First-principles data

Task: estimate the r²SCAN result for monoclinic F9 K3 Sn1 (C2/c, monoclinic).
Answer: average QTAIM charge of K 0.91 e, average QTAIM charge of Sn 2.83 e and average QTAIM charge of F -0.62 e